DFT results

Crystal	Space group	Case	Theory	Remark	Surface energy σ [J/m²]
Lu12NbSb3O28	C2/m	(201) surface	DFT (r2SCAN)	-	1.2
Ag2SiSe3	P21/c	(10-1) facet	DFT (r2SCAN)	-	0.2
NaCaTa2O6	Cmmm	(001) facet	DFT (r2SCAN)	-	1.3
BaCaTi2O6	Amm2	(011) facet	r²SCAN+rVV10	-	1.4
GaAl2P3	Pmn21	(010) facet	DFT (r2SCAN)	-	0.9
NbNiP	Pnma	(101) facet, no spin	DFT (r2SCAN)	-	2.1
Na2Se2O7	P-1	(101) surface	DFT (r2SCAN)	-	0.2
HfWO4	P-1	(100) facet	DFT (r2SCAN)	-	1.6
V7Ge	Pm-3	(211) facet	DFT (r2SCAN)	-	2.7
CdGaSnSb3	Imm2	(013) surface	r²SCAN+rVV10	-	0.5
CaYF5	C2/c	(100) facet	DFT (r2SCAN)	-	0.5
Ti2VO6	P42/mnm	(110) surface	DFT (r2SCAN)	may be polar	0.7
La2Au	Pnma	(010) facet	DFT (r2SCAN)	-	0.9
TaMo4Si3	I4/mcm	(111) facet	DFT (r2SCAN)	-	2.4
BeZnSn2As4	I-4	(112) surface	r²SCAN+rVV10	may be polar	1.0
CsLaZnTe3	Cmcm	(010) facet	r²SCAN+rVV10	-	0.3